Relaxed structures from a DFT study of InMe3 adsorbed on Si(111), with one F on each top Si atom

They can include metastable forms and reference structures, such as a clean host or a free molecule. Learned potentials proposed many of the starting structures, and made any amorphous part.

A slab (C3F9H18InSi54), relaxed in r2SCAN+rVV10 with the first 27 atoms held:
85
Lattice="11.531 0 0 -5.7655 9.9862 0 0 0 31" pbc="T T F"
H 1.922 1.11 5
H 5.766 1.11 5
H 9.609 1.11 5
H 0 4.438 5
H 3.844 4.438 5
H 7.687 4.438 5
H -1.922 7.767 5
H 1.922 7.767 5
H 5.766 7.767 5
Si 1.922 1.11 6.495
Si 5.766 1.11 6.495
Si 9.609 1.11 6.495
Si 0 4.438 6.495
Si 3.844 4.438 6.495
Si 7.687 4.438 6.495
Si -1.922 7.767 6.495
Si 1.922 7.767 6.495
Si 5.766 7.767 6.495
Si 0 0 7.28
Si 3.844 0 7.28
Si 7.687 0 7.28
Si -1.922 3.329 7.28
Si 1.922 3.329 7.28
Si 5.766 3.329 7.28
Si -3.844 6.657 7.28
Si 0 6.657 7.28
Si 3.844 6.657 7.28
Si 7.687 -0.001 9.627
Si -1.921 3.329 9.627
Si 1.923 3.328 9.629
Si 5.766 3.329 9.629
Si -3.843 6.658 9.629
Si -0.001 6.657 9.629
Si 3.844 6.657 9.629
Si -5.764 9.985 9.627
Si -1.921 9.985 9.629
Si 0 2.218 10.41
Si 3.845 2.218 10.415
Si 7.689 2.218 10.411
Si -1.922 5.547 10.415
Si 1.922 5.547 10.416
Si 5.767 5.548 10.416
Si -3.842 8.876 10.415
Si 0.001 8.875 10.416
Si 3.844 8.876 10.411
Si -0.001 2.218 12.763
Si 3.845 2.212 12.772
Si 7.689 2.218 12.764
Si -1.923 5.549 12.771
Si 1.916 5.549 12.773
Si 5.77 5.551 12.774
Si -3.842 8.877 12.771
Si 0 8.874 12.771
Si 3.843 8.877 12.764
Si 1.918 1.11 13.528
Si 5.772 1.107 13.528
Si 9.61 1.109 13.525
Si -0.005 4.433 13.527
Si 3.844 4.437 13.507
Si 7.689 4.433 13.529
Si -1.921 7.766 13.533
Si 1.926 7.769 13.529
Si 5.764 7.772 13.528
F 1.909 1.117 15.13
F 5.787 1.108 15.128
F 9.611 1.108 15.126
F -0.012 4.419 15.127
F 3.844 4.435 15.124
F 7.689 4.421 15.131
F -1.921 7.766 15.133
F 1.938 7.773 15.131
F 5.757 7.784 15.128
H 3.638 1.788 17.067
H 6.223 5.563 17.082
H 1.654 5.931 17.081
H 5.274 2.064 17.699
H 1.066 4.363 17.669
H 5.16 6.852 17.679
C 4.218 2.289 17.845
In 3.832 4.425 17.811
C 1.789 5.159 17.841
C 5.488 5.827 17.846
H 3.904 1.871 18.803
H 1.575 5.616 18.809
H 5.994 5.779 18.812

A slab (C3F9H18InSi54), relaxed in r2SCAN+rVV10 with the first 27 atoms held:
85
Lattice="11.531 0 0 -5.7655 9.9862 0 0 0 31" pbc="T T F"
H 1.922 1.11 5
H 5.766 1.11 5
H 9.609 1.11 5
H 0 4.438 5
H 3.844 4.438 5
H 7.687 4.438 5
H -1.922 7.767 5
H 1.922 7.767 5
H 5.766 7.767 5
Si 1.922 1.11 6.495
Si 5.766 1.11 6.495
Si 9.609 1.11 6.495
Si 0 4.438 6.495
Si 3.844 4.438 6.495
Si 7.687 4.438 6.495
Si -1.922 7.767 6.495
Si 1.922 7.767 6.495
Si 5.766 7.767 6.495
Si 0 0 7.28
Si 3.844 0 7.28
Si 7.687 0 7.28
Si -1.922 3.329 7.28
Si 1.922 3.329 7.28
Si 5.766 3.329 7.28
Si -3.844 6.657 7.28
Si 0 6.657 7.28
Si 3.844 6.657 7.28
Si 0 0 9.629
Si 3.845 -0.001 9.627
Si 7.689 0 9.629
Si -1.921 3.327 9.629
Si 1.921 3.328 9.628
Si 5.768 3.328 9.628
Si -3.843 6.658 9.627
Si 0 6.657 9.627
Si 3.844 6.658 9.628
Si 0.001 2.218 10.418
Si 3.845 2.218 10.411
Si 7.689 2.218 10.418
Si -1.922 5.547 10.412
Si 1.923 5.547 10.411
Si 5.767 5.548 10.412
Si -3.842 8.877 10.411
Si 0.002 8.875 10.412
Si 3.845 8.876 10.418
Si 0 2.219 12.775
Si 3.846 2.214 12.766
Si 7.688 2.218 12.775
Si -1.923 5.549 12.765
Si 1.917 5.549 12.766
Si 5.77 5.551 12.767
Si -3.841 8.877 12.765
Si 0 8.874 12.765
Si 3.844 8.877 12.775
Si 1.924 1.108 13.528
Si 5.767 1.104 13.527
Si 9.61 1.109 13.536
Si -0.003 4.439 13.527
Si 3.845 4.438 13.502
Si 7.689 4.439 13.528
Si -1.921 7.766 13.526
Si 1.921 7.766 13.528
Si 5.77 7.769 13.527
F 1.937 1.101 15.13
F 5.759 1.091 15.127
F 9.611 1.108 15.136
F 3.845 4.437 15.119
F -0.009 4.453 15.127
F 7.689 4.452 15.13
F -1.92 7.766 15.127
F 1.911 7.758 15.13
F 5.786 7.767 15.127
H 1.661 2.934 17.08
H 6.237 3.301 17.084
H 3.634 7.075 17.079
H 5.174 2.01 17.678
H 1.077 4.498 17.682
H 5.28 6.8 17.682
C 5.502 3.035 17.845
C 1.801 3.7 17.845
In 3.843 4.435 17.809
C 4.227 6.572 17.844
H 6.005 3.083 18.813
H 1.592 3.237 18.811
H 3.929 6.986 18.81

A slab (C3F9H18InSi54), relaxed in r2SCAN+rVV10 with the first 27 atoms held:
85
Lattice="11.531 0 0 -5.7655 9.9862 0 0 0 31" pbc="T T F"
H 1.922 1.11 5
H 5.766 1.11 5
H 9.609 1.11 5
H 0 4.438 5
H 3.844 4.438 5
H 7.687 4.438 5
H -1.922 7.767 5
H 1.922 7.767 5
H 5.766 7.767 5
Si 1.922 1.11 6.495
Si 5.766 1.11 6.495
Si 9.609 1.11 6.495
Si 0 4.438 6.495
Si 3.844 4.438 6.495
Si 7.687 4.438 6.495
Si -1.922 7.767 6.495
Si 1.922 7.767 6.495
Si 5.766 7.767 6.495
Si 0 0 7.28
Si 3.844 0 7.28
Si 7.687 0 7.28
Si -1.922 3.329 7.28
Si 1.922 3.329 7.28
Si 5.766 3.329 7.28
Si -3.844 6.657 7.28
Si 0 6.657 7.28
Si 3.844 6.657 7.28
Si -0.001 0 9.629
Si 3.844 -0.001 9.627
Si 7.688 0 9.629
Si -1.922 3.328 9.629
Si 1.921 3.328 9.628
Si 5.767 3.328 9.628
Si -3.844 6.658 9.627
Si -0.001 6.657 9.627
Si 3.843 6.659 9.628
Si 0 2.219 10.418
Si 3.845 2.219 10.411
Si 7.688 2.219 10.418
Si -1.923 5.547 10.412
Si 1.922 5.547 10.411
Si 5.766 5.548 10.412
Si -3.843 8.877 10.412
Si 0.001 8.875 10.411
Si 3.844 8.876 10.418
Si -0.001 2.219 12.775
Si 3.845 2.214 12.766
Si 7.688 2.218 12.775
Si -1.925 5.549 12.765
Si 1.916 5.549 12.765
Si 5.768 5.551 12.767
Si -3.842 8.878 12.766
Si -0.001 8.874 12.765
Si 3.843 8.877 12.775
Si 1.923 1.109 13.529
Si 5.767 1.105 13.527
Si 9.61 1.109 13.535
Si -0.005 4.44 13.526
Si 3.843 4.438 13.502
Si 7.687 4.438 13.529
Si -1.922 7.766 13.526
Si 1.92 7.766 13.528
Si 5.769 7.769 13.527
F 1.936 1.105 15.131
F 5.76 1.091 15.127
F 9.61 1.109 15.136
F 3.841 4.439 15.119
F 7.686 4.45 15.131
F -0.011 4.455 15.126
F -1.921 7.766 15.128
F 1.91 7.757 15.13
F 5.785 7.767 15.128
H 1.599 2.986 17.073
H 6.194 3.284 17.104
H 3.638 7.098 17.084
H 5.094 2.004 17.654
H 1.04 4.556 17.682
H 5.281 6.791 17.682
C 5.438 3.02 17.845
C 1.752 3.747 17.84
In 3.806 4.451 17.805
C 4.225 6.58 17.845
H 5.922 3.04 18.824
H 1.54 3.283 18.805
H 3.937 6.993 18.814
